DFT results

HfRh4Zn2Al (P4/mmm)
functional: PBEsol+SOC
energy below which phonons contribute half of the electrical resistivity at 77 K: 15 meV

MnP-type MoAs
functional: r2SCAN
unscreened plasma frequency: 3.1 eV
root mean square electron velocity on the Fermi surface: 0.33 ×10⁶ m/s
ħω_ln: 18 meV
λ-weighted rms phonon frequency √⟨ω²⟩: 20 meV
Eliashberg function moment 2∫ω α²F(ω) dω: 210 meV²
median phonon energy weighted by α²F(ω)/ω: 18 meV

BaZnCr2O8 (R-3), free holes
functional: r²SCAN+SOC
Seebeck coefficient at 900 K and a carrier concentration of 1e+18 cm⁻³: 846 μV/K
Seebeck coefficient at 900 K and a carrier concentration of 1e+19 cm⁻³: 648 μV/K
Seebeck coefficient at 900 K and a carrier concentration of 1e+20 cm⁻³: 449 μV/K
Seebeck coefficient at 900 K and a carrier concentration of 1e+21 cm⁻³: 249 μV/K

Ca3Rh8B6 (Fmmm), conduction electrons
functional: r²SCAN+SOC
remark: The undoped crystal's own electrons and holes change the coefficient by 10 μV/K or more up to 10²¹ per cm³ at 300 K, up to 10²¹ at 600 K and up to 10²¹ at 900 K, and the second set's often at heavier doping and lower temperature too. Those values, of which some even have their sign reversed, hang on the overlap, and on giving electrons and holes the same relaxation time. r2SCAN can close a real gap
Seebeck coefficient at 600 K and a carrier concentration of 1e+18 cm⁻³: -1 μV/K
Seebeck coefficient at 600 K and a carrier concentration of 1e+19 cm⁻³: -1 μV/K
Seebeck coefficient at 600 K and a carrier concentration of 1e+20 cm⁻³: -1 μV/K
Seebeck coefficient at 600 K and a carrier concentration of 1e+21 cm⁻³: 2 μV/K

ThSe3 (P21/m)
functional: r²SCAN+SOC
remark: The undoped crystal's own electrons and holes change the coefficient by 10 μV/K or more up to 10¹⁸ per cm³ at 900 K, and the second set's often at heavier doping and lower temperature too. Those values hang on the gap, and on giving electrons and holes the same relaxation time. r2SCAN usually makes a gap too narrow. HSE06 gives these bands a gap of 2.04 eV
Seebeck coefficient S of the undoped material at 900 K: -702 μV/K

Zr2Se3S (Pmn21), at 300 K
functional: r²SCAN+rVV10
phonon frequency below which 50% of the heat is carried: 39 cm⁻¹
phonon frequency below which 90% of the heat is carried: 112 cm⁻¹

BaHgS2 (Pmc21), conduction electrons
functional: HSE06+SOC
Seebeck coefficient at room temperature and a carrier concentration of 1e+18 cm⁻³: -372 μV/K
Seebeck coefficient at room temperature and a carrier concentration of 1e+19 cm⁻³: -184 μV/K
Seebeck coefficient at room temperature and a carrier concentration of 1e+20 cm⁻³: -55 μV/K

CaBi2PdO6 (R3)
functional: r2SCAN
vibrational Helmholtz energy A_vib at 50 K: 55 meV atom⁻¹
vibrational Helmholtz energy A_vib at 100 K: 52 meV atom⁻¹
vibrational Helmholtz energy A_vib at 200 K: 39 meV atom⁻¹
vibrational Helmholtz energy A_vib at 298 K: 18 meV atom⁻¹
vibrational Helmholtz energy A_vib at 600 K: -85 meV atom⁻¹
vibrational Helmholtz energy A_vib at 1000 K: -278 meV atom⁻¹